{"compound": "bare Ru(0001) surface", "system": "reaction HfCp(NMe2)3 → C11H22HfN3* + H* (by C-H scission; HfCp(NMe2)3 = (cyclopentadienyl)tris(dimethylamido)hafnium) at a full inhibitor layer of acetic acid (bound by AcOH → C2H3O2* + ½ H2; 7.6 per nm²), less one molecule per cell,, 1.57 nm² cell, gas at 10 Pa", "method": "transition-state theory on optB88-vdW//r²SCAN+rVV10", "remark": "not checked against measurements; a product has no bond to the surface, and might desorb; with estimated vibrations", "log10 of the reverse rate constant in s⁻¹ (250 °C)": 8.5}
{"compound": "amorphous Al2O3 film surface with an areal OH density of 7.2/nm²", "system": "reaction O-H* + RuCpEt(CO)2 → O-RuEt(CO)2* + CpH (RuCpEt(CO)2 = dicarbonyl(cyclopentadienyl)(ethyl)ruthenium), 1.11 nm² cell, gas at 10 Pa", "method": "transition-state theory on HSE06-D3(BJ)//r²SCAN+rVV10", "remark": "r2SCAN+rVV10 missed its lab check on sticking probabilities; a higher saddle may lie on the way; one patch of a glass that a learned potential made; the slab has a lower form", "log10 of the reverse rate constant in s⁻¹ (250 °C)": 9.5, "log10 of the reaction probability per collision (250 °C)": -9.3}
{"compound": "a-Si3N4 with 4.3 NH2/nm² and 4.3 NH/nm²", "system": "reaction [C5H7O2]* + Mo(C6H6)2 → [C5H7O2]Mo(C6H6)* + C6H6 at a full inhibitor layer of acetylacetone (enol) (bound by Hacac + NH2* → C5H7O2* + NH3; 3.4 per nm²), 1.16 nm² cell, gas at 10 Pa", "method": "transition-state theory on optB88-vdW//r²SCAN+rVV10", "remark": "not checked against measurements; from a constrained structure, not a true saddle; its edge-sharing tetrahedra may be unusually reactive; one patch of a glass that a learned potential made; the slab has a lower form; the top may be a constrained point on the way into the layer; with estimated vibrations", "log10 of the reverse rate constant in s⁻¹ (250 °C)": 8.1}
{"compound": "bare Mo(110) surface", "system": "reaction Hf(NMe2)4 → C8H23HfN4* + H* (by C-H scission; Hf(NMe2)4 = tetrakis(dimethylamido)hafnium) at a full inhibitor layer of 3-hexyne (bound by hexyne → C6H9* + ½ H2; 3.3 per nm²), 1.54 nm² cell, gas at 10 Pa", "method": "transition-state theory on rev-vdW-DF2//r²SCAN+rVV10", "remark": "not checked against measurements; a product has no bond to the surface, and might desorb; with estimated vibrations", "log10 of the reverse rate constant in s⁻¹ (250 °C)": -1.9}
{"compound": "clean TiN (100) facet", "system": "reaction [C5H7O2]* + WCl5 → Cl* + [C5H7O2]WCl4* at a full inhibitor layer of acetylacetone (enol) (bound by Hacac → C5H7O2* + ½ H2; 3.4 per nm²), 1.78 nm² cell, gas at 10 Pa", "method": "transition-state theory on r²SCAN+rVV10", "remark": "not checked against measurements; each molecule is taken to wait as the bound ion; other bonds change too; with estimated vibrations", "log10 of the reverse rate constant in s⁻¹ (400 °C)": 1.5}
{"compound": "amorphous HfO2 film surface with an areal OH density of 6.7/nm²", "system": "reaction [C2H5S]* + Hf(NMe2)4 → NMe2* + [C2H5S]Hf(NMe2)3 (Hf(NMe2)4 = tetrakis(dimethylamido)hafnium) at a full inhibitor layer of ethanethiol (bound by EtSH + OH* → C2H5S* + H2O; 3.3 per nm²), 1.19 nm² cell, gas at 10 Pa", "method": "transition-state theory on ωB97M-V//r²SCAN+rVV10", "remark": "not checked against measurements; from a constrained structure, not a true saddle; in the adsorbed product the ligand only bridges to the surface; one patch of a glass that a learned potential made; the products lie above the transition state; with estimated vibrations", "log10 of the reverse rate constant in s⁻¹ (250 °C)": 7.7}
{"compound": "amorphous SiO2 film surface with an areal OH density of 4.1/nm²", "system": "reaction O-H* + Hf(OtBu)4 → O-Hf(OtBu)3* + tBuOH (Hf(OtBu)4 = tetrakis(tert-butoxo)hafnium) at a full inhibitor layer of trimethoxy(propyl)silane (bound by Si(nPr)(OMe)3 + H* → SiC5H13O2* + CH4O; 2.8 per nm²), less one molecule per cell,, 1.45 nm² cell, gas at 10 Pa", "method": "transition-state theory on optB88-vdW//r²SCAN+rVV10", "remark": "not checked against measurements; one patch of a glass that a learned potential made; the slab has a lower form; with estimated vibrations", "log10 of the reverse rate constant in s⁻¹ (250 °C)": 11.0, "log10 of the reaction probability per collision (250 °C)": -15.5}
{"compound": "model native oxide of Cu: Cu2O(100), bridging OH coverage 5.6 per nm²", "system": "reaction O-H* + Ru(cymene)(chd) → O-Ru(cymene)(chd·H)* (Ru(cymene)(chd) = (1,3-cyclohexadiene)(p-cymene)ruthenium), 1.43 nm² cell, gas at 10 Pa", "method": "transition-state theory on optB88-vdW//r²SCAN+rVV10", "remark": "r2SCAN+rVV10 missed its lab check on sticking probabilities; a lower path may exist", "log10 of the reverse rate constant in s⁻¹ (250 °C)": 8.8}
{"compound": "disordered RuO2 layer on Ru(0001), with 3.8 OH per nm² (a model of ruthenium's native oxide)", "system": "reaction MoCl5 → MoCl4* + Cl* at a full inhibitor layer of bis(dimethylamino)dimethylsilane (bound by SiMe2(NMe2)2 + H* → SiC4H12N* + C2H7N; 1.9 per nm²), 1.57 nm² cell, gas at 10 Pa", "method": "transition-state theory on optB88-vdW//r²SCAN+rVV10", "remark": "not checked against measurements; from a constrained structure, not a true saddle; its electronic state is in doubt; one patch of a glass that a learned potential made; other bonds change too; with estimated vibrations", "log10 of the reverse rate constant in s⁻¹ (400 °C)": 10.1}
{"compound": "amorphous MoO3 slab with a surface OH density of 4.1 per nm², modeling the native oxide on molybdenum", "system": "reaction RuO4 → RuO4 (which only trades O with the surface, and is left with no bond to it), 1.46 nm² cell, gas at 10 Pa", "method": "transition-state theory on HSE06-D3(BJ)//r²SCAN+rVV10", "remark": "r2SCAN+rVV10 missed its lab check on sticking probabilities; a product has no bond to the surface, and might desorb; an upper limit; from a constrained structure, not a true saddle; one patch of a glass that a learned potential made; with estimated vibrations", "log10 of the reverse rate constant in s⁻¹ (250 °C)": -0.6}
{"compound": "bare W(110) surface", "system": "reaction Mo(NtBu)2(NMe2)2 → Mo(NtBu)2(NMe2)* + NMe2* (Mo(NtBu)2(NMe2)2 = bis(tert-butylimido)bis(dimethylamido)molybdenum) at a full inhibitor layer of trimethoxy(propyl)silane (bound by Si(nPr)(OMe)3 → SiC5H13O2* + CH2O* + ½ H2; 2.0 per nm²), 1.48 nm² cell, gas at 10 Pa", "method": "transition-state theory on r²SCAN+rVV10", "remark": "not checked against measurements; a product has no bond to the surface, and might desorb; the inhibitors move aside, over an unknown barrier; with estimated vibrations", "log10 of the reverse rate constant in s⁻¹ (250 °C)": -4.4}
{"compound": "bare Pt(111) surface", "system": "reaction RuCp2 → C10H9Ru* + H* (by C-H scission; RuCp2 = bis(cyclopentadienyl)ruthenium), 1.07 nm² cell, gas at 10 Pa", "method": "transition-state theory on r²SCAN+rVV10", "remark": "this method missed its lab check on sticking probabilities; a higher saddle may lie on the way; its electronic state is in doubt; with estimated vibrations", "log10 of the reverse rate constant in s⁻¹ (250 °C)": 8.0, "log10 of the reaction probability per collision (250 °C)": 0.0}
{"compound": "Co native oxide surface model: wurtzite CoO(0001), 5.7 OH/nm², all bridging", "system": "reaction MoCl5 → MoCl4* + Cl* at a full inhibitor layer of aniline (bound by aniline + OH* → C6H6N* + H2O; 3.6 per nm²), 1.40 nm² cell, gas at 10 Pa", "method": "transition-state theory on HSE06-D3(BJ)//r²SCAN+rVV10", "remark": "not checked against measurements; from a constrained structure, not a true saddle; its electronic state is in doubt; other bonds change too; the rate leaves out the wait in a deeper state, so may be far too fast; the top may be a constrained point on the way into the layer; with estimated vibrations", "log10 of the reverse rate constant in s⁻¹ (400 °C)": -2.0}
{"compound": "Si(100)-(2×1):H with one H per dimer atom", "system": "reaction Si-H* + MoOF4 → Si-F* + MoHOF3, 1.18 nm² cell, gas at 10 Pa", "method": "transition-state theory on r²SCAN+rVV10", "remark": "this method missed its lab check on sticking probabilities", "log10 of the reverse rate constant in s⁻¹ (250 °C)": 5.9, "log10 of the reaction probability per collision (250 °C)": -8.5}
{"compound": "(3 NH2 + 1 NH3) per 4 top Al atoms on AlN(0001)", "system": "reaction N-H* + MoO2Cl2 → N-MoO2Cl* + HCl, 1.00 nm² cell, gas at 10 Pa", "method": "transition-state theory on ωB97M-V//r²SCAN+rVV10", "remark": "r2SCAN+rVV10 missed its lab check on sticking probabilities; a higher saddle may lie on the way; a lower path may exist; other bonds change too; the adsorbed by-product has given its proton to another atom; the polar slab has an unscreened field; the saddle may be that of another motion", "log10 of the reverse rate constant in s⁻¹ (250 °C)": 3.7}
{"compound": "bare Cu(111) surface", "system": "reaction HfCp(NMe2)3 → C11H22HfN3* + H* (by C-H scission; HfCp(NMe2)3 = (cyclopentadienyl)tris(dimethylamido)hafnium) at a full inhibitor layer of 1,3-dimethylimidazol-2-ylidene (bound by IMe → C5H7N2* + ½ H2; 3.4 per nm²), 1.48 nm² cell, gas at 10 Pa", "method": "transition-state theory on rev-vdW-DF2//r²SCAN+rVV10", "remark": "not checked against measurements; a product has no bond to the surface, and might desorb; the inhibitors move aside, over an unknown barrier; with estimated vibrations", "log10 of the reverse rate constant in s⁻¹ (250 °C)": 8.0}
{"compound": "clean NiAl (110) facet", "system": "reaction [C6H6N]* + MoCl5 → Cl* + [C6H6N]MoCl4 at a full inhibitor layer of aniline (bound by aniline → C6H6N* + ½ H2; 4.3 per nm²), 0.92 nm² cell, gas at 10 Pa", "method": "transition-state theory on optB88-vdW//r²SCAN+rVV10", "remark": "not checked against measurements; a lower path may exist; from a constrained structure, not a true saddle; other bonds change too; the top may be a constrained point on the way into the layer; with estimated vibrations", "log10 of the reverse rate constant in s⁻¹ (400 °C)": -6.1}
{"compound": "amorphous Si2N2O with 1.7 NH2, 3.4 OH and 3.4 NH per nm²", "system": "reaction N-H* + PCl3 → N-PCl2* + HCl, 1.18 nm² cell, gas at 10 Pa", "method": "transition-state theory on HSE06-D3(BJ)//r²SCAN+rVV10", "remark": "r2SCAN+rVV10 missed its lab check on sticking probabilities; its edge-sharing tetrahedra may be unusually reactive; one patch of a glass that a learned potential made; the adsorbed by-product has given its proton to another atom; the saddle covers only part of the step; the slab has a lower form", "log10 of the reverse rate constant in s⁻¹ (250 °C)": -1.6}
{"compound": "amorphous TiO2 film surface with an areal OH density of 4.1/nm²", "system": "reaction [C6H6N]* + MoCl5 → Cl* + [C6H6N]MoCl4 at a full inhibitor layer of aniline (bound by aniline + OH* → C6H6N* + H2O; 2.7 per nm²), less one molecule per cell,, 1.46 nm² cell, gas at 10 Pa", "method": "transition-state theory on HSE06-D3(BJ)//r²SCAN+rVV10", "remark": "not checked against measurements; from a constrained structure, not a true saddle; in the adsorbed product the ligand only bridges to the surface; one patch of a glass that a learned potential made; the products lie above the transition state; with estimated vibrations", "log10 of the reverse rate constant in s⁻¹ (400 °C)": 12.0}
{"compound": "hydroxylated monoclinic ZrO2(-111) with 4.5 bridging OH nm⁻²", "system": "reaction O-H* + MoCp2H2 → O-MoH2(C5H5)* + CpH (MoCp2H2 = bis(cyclopentadienyl)dihydridomolybdenum), 1.33 nm² cell, gas at 10 Pa", "method": "transition-state theory on ωB97M-V//r²SCAN+rVV10", "remark": "r2SCAN+rVV10 missed its lab check on sticking probabilities; its electronic state is in doubt", "log10 of the reverse rate constant in s⁻¹ (250 °C)": 5.2, "log10 of the reaction probability per collision (250 °C)": -13.8}